DFT results

According to r²SCAN, pyrochlore Mn2Sc2O7(331) (remark: may be polar) has a surface formation energy of 1.6 J m-2.
At the r²SCAN level, the (01-12) surface of Ca8Pt7SiF48 [R-3] shows a surface formation energy of 0.4 J m-2.
At the r²SCAN level, cubic Y16Zn7SnS32(100) [P-43m] shows a surface formation energy of 0.5 J m-2.
According to LDA, tetragonal Zr2Ge(332) [I4/mcm] has a surface formation energy of 2.2 J m-2.
At the r²SCAN level, orthorhombic Hf2Cu2Ga3(061) [Cmcm] shows a surface formation energy of 1.7 J m-2.
According to r²SCAN+rVV10, hexagonal SrGaGe(10-14) [P63/mmc] has a surface formation energy of 0.7 J m-2.
At the r²SCAN level, the (103) surface of Sc2ZrN2 [Immm] shows a surface formation energy of 1.5 J m-2.
At the r²SCAN level, triclinic Y16Al15RuO48(120) [P-1] shows a surface formation energy of 1.7 J m-2.